Computed values

With r2SCAN, we obtain for HfN7Zr6 (space group C2/m) a unit-cell edge length a of 10.74 Å, a length of lattice vector b of 3.237 Å and a cell length c of 9.707 Å.
With r2SCAN, we obtain for As incorporated on the Te sublattice (As_Te) (next to 2 Mn and 1 Ti) in a sheet of MnTe6Ti2 (1 of 18 replaced) a unit-cell edge length a of 3.787 Å, a length of lattice vector b of 19.51 Å, a thickness between the outermost atoms of 3.476 Å, an average distance from the dopant site to its 3 nearest neighbors of 2.509 Å and a relative change in area per atom of -1.914 %.